DFT results

compound	space group	system	functional	remark	result
Sr2CaI6	C2/m	-	TASK	doubtful	CBM effective mass 0.81 m_0
Mn5FeGe3	P63/mcm	Mo substituting for Mn (11-fold site), 1 in 20	DFT-r2SCAN	-	DOS near EF (about ±0.4 eV) 0.560 states/eV per atom; spin polarization around the Fermi energy -36.57 %; total magnetic moment per cell 73.64 μB; highest spin magnetic moment among all atomic sites 3.584 μB
Hf2ZnC	R-3m	(11-20) surface plane, 9.7 Å thick	r²SCAN+D3(BJ)	-	DOS near EF (about ±0.2 eV) 0.587 states/eV per atom
TiSnS4	I-4	Al(Ti), on 1 of 5 sublattice sites	DFT-r2SCAN	-	energy of substitution 1.9 eV
Mg3Sc9O2	P-3m1	Ni(Mg) (site 1 of 2), on 1 of 6 sublattice sites	BEEF-vdW	doubtful: it includes the strain energy of another functional's geometry	energy of substitution -0.1 eV
Nb4RhPt3	P4/mmm	-	PET-OMAD-S (machine-learned potential)	-	GH 108.3 GPa; Young's modulus (Voigt–Reuss–Hill average) 279.3 GPa; C11 398.8 GPa; C12 88.94 GPa; C13 165.0 GPa; C33 360.0 GPa
In2GaPAs2	Pm	Ge(As) (site 4 of 4), on 1 of 8 sublattice sites	DFT-r2SCAN	-	a-axis lattice constant 7.175 angstrom; b 4.152 angstrom; cell length c 10.33 angstrom; average distance from the dopant site to its 4 nearest neighbors 2.587 angstrom; volume change per atom -0.058 %
NaCd4P3	R-3m	-	DFT-HSE06	-	calculated minimum direct energy gap 0.654 eV
Au2CuGa2	Fmm2	-	DFT-PBEsol	doubtful: it relaxed to a cell whose proportions differ from the given one's by over 8%	atomic volume 16 Å^3/atom
La2Ir3Hg	R-3m	-	DFT-r2SCAN	-	density 14.47 g/cc; mean NN distance 2.899 angstrom; a-axis lattice constant 5.633 angstrom; cell length c 13.22 angstrom; average bond length from Ir to its 12 closest atoms 3.016 angstrom
TiMo3	-	(010) film, about 9 Å thick ({110} on the underlying cubic axes), with Ta for the outermost Ti	mBEEF	-	calculated E_gap 0.0 eV
HfPdAs	P-62m	(10-10) surface plane, 11.5 Å thick	rev-vdW-DF2	doubtful: it includes the strain energy of another functional's geometry	surface energy γ 1.7 J/m^2
Mo3VTe8	P-6m2	neutral Vac(Mo) (site 1 of 2), 36-atom supercell, elemental reference states	DFT-r2SCAN	doubtful: it includes the strain energy of another functional's geometry	energy of formation 3.8 eV
YNi2Al2	I4/mmm	(1 0 0) surface plane, 5.9 Å thick	HSE12s+SOC	-	DOS near EF (about ±0.2 eV) 0.474 states/eV per atom
FeCo5	P4/mmm	(1 1 0) surface plane, 3.5 Å thick	PBEsol+SOC	-	calculated E_gap 0.0 eV
Mn6Ga5	P6_3/mmc	Al(Ga) (next to 9 Mn), on 1 of 20 sublattice sites	PBEsol+DMFT	-	max. long-lived d moment (PM state) 2.099 μB; maximum short-time (τ = 0) d-shell moment 2.741 μB
Rb3CoH6	Fm-3m	(1 1 0) surface plane, 8.9 Å thick	DFT-HSE06	-	calculated minimum direct energy gap 2.720 eV
MnS2	Pm	neutral S(i), 24-atom simulation cell	rVV10	-	total magnetic moment per cell 0.009 μB; highest spin magnetic moment among all atomic sites 2.461 μB
Fe2O3	R-3c	P(O), on 1 of 24 sublattice sites	DFT-PBEsol	-	DOS near EF (about ±0.4 eV) 0.761 states/eV per atom; spin polarization around the Fermi energy -68.40 %; highest spin magnetic moment among all atomic sites 1.295 μB
WMoS4	-	neutral V(Mo) in a sheet, 24-atom simulation cell	DFT (LDA)	-	calculated widest band gap in the vicinity of the Fermi level 0.699 eV; calculated E_LUMO − E_HOMO 0.071 eV
Zr6CN2	P-31m	neutral Zr vacancy, 27-atom cell	r²SCAN+D3(BJ)	-	DOS near EF (about ±0.4 eV) 0.722 states/eV per atom
Au3InAl	P2_1/m	(0 1 0) surface plane, 4.3 Å thick	DFT-PBEsol	-	surface energy γ 0.9 J/m^2
SnGe13C2	Cm	neutral V(Ge) (site 10 of 13), 48-atom simulation cell	DFT-r2SCAN	-	average outward movement of the atoms coordinating the defect site 0.714 angstrom; max. displacement of host atoms 2.569 angstrom
Sr3CoC3N3	P6_3/m	(0001) surface plane, 8.0 Å thick	DFT-HSE06	-	calculated minimum direct energy gap 0.936 eV
Y2ScRh3	-	(010)-oriented film, roughly 14 Å in thickness, corresponding to a {110} face of the cubic parent	DFT-HSE06	-	calculated E_gap 0.0 eV
EuGa	C2/m	(0 0 1) surface plane, 10.5 Å thick	BEEF-vdW	-	DOS near EF (about ±0.2 eV) 1.030 states/eV per atom; spin polarization around the Fermi energy 30.97 %; highest spin magnetic moment among all atomic sites 6.675 μB
fergusonite GdNbO4	-	-	DFT (LDA)	-	highest spin magnetic moment among all atomic sites 6.908 μB
CdPtRh2O6	Cmmm	neutral V(Rh), 30-atom supercell, elemental reference states	DFT-PBEsol	-	energy of formation 4.2 eV
La3Pt3P2	Cmcm	(0 0 1) surface plane, 7.7 Å thick	DFT-r2SCAN	-	surface energy γ 1.2 J/m^2
Pt5ZnAl2	Cmmm	neutral Al(Zn), 32-atom simulation cell	MS-PBEl	-	DOS near EF (about ±0.4 eV) 0.200 states/eV per atom
rhombohedral BaTiO3	-	Cd(Ti), on 1 of 7 sublattice sites	SCAN	-	total magnetic moment per cell 2 μB; highest spin magnetic moment among all atomic sites 0.137 μB
Sc3RuAg2	P4/mmm	(1 1 0) surface plane, 4.6 Å thick	DFT-r2SCAN	doubtful	DOS near EF (about ±0.2 eV) 0.755 states/eV per atom